Computed values

isolated W adatom on Al(111) under 1.5% biaxial tensile strain by PBEsol (remark: not checked against measurements) -> lowest hopping diffusion barrier 0.544 eV, activation energy for adatom exchange with a surface atom 0.125 eV
adsorbed Ti monomer on compressively strained Cu(110) (1.5%, biaxial) by r2SCAN+rVV10 (remark: not checked against measurements) -> lowest hopping diffusion barrier 0.211 eV, Ea for hopping along the second-fastest diffusion direction 1.456 eV, activation energy for adatom exchange with a surface atom 0.249 eV